- SrPbHgO2Cl2 (space group Cm): DD-RSH-CAM calculated smallest direct gap 5.119 eV